1. In4MgY5 [P4/mmm]: DFT-r2SCAN enthalpy of formation -0.52 eV per atom
2. CoLiNaO3 [C2/c]: r²SCAN+U enthalpy of formation -1.50 eV per atom
3. AcN2NbO [P4mm]: DFT-r2SCAN enthalpy of formation -2.05 eV per atom
4. Cs2NpS2Cl2 [I4/mmm]: r²SCAN+rVV10 enthalpy of formation -2.08 eV per atom
5. BiCrGa2O6 [C2/c]: r²SCAN+U enthalpy of formation -1.95 eV per atom
6. SrCrF4 [C2/c]: r²SCAN+U enthalpy of formation -3.46 eV per atom
7. AgCrS4Ti [I212121]: DFT-r2SCAN enthalpy of formation -1.06 eV per atom
8. CrNi6Pd [P4/mmm]: DFT-r2SCAN enthalpy of formation 0.05 eV per atom
9. Ba4InZn3 [I4/mmm]: DFT-r2SCAN enthalpy of formation -0.25 eV per atom
10. TiNb2Mo5 [I4/mmm]: DFT-r2SCAN enthalpy of formation -0.10 eV per atom
11. MgO6Si2Zn [C2/c]: DFT-r2SCAN enthalpy of formation -2.77 eV per atom
12. BaIn2Se4 [Fddd]: r²SCAN+rVV10 enthalpy of formation -1.25 eV per atom